At the r²SCAN+SOC level, GaInZn2Sr (I4mm, no. 107) shows a theoretical band gap of 0.00 eV. At the evGW0@PBEsol level, CaGeS2 (Pm, no. 6) shows a theoretical band gap of 0.96 eV.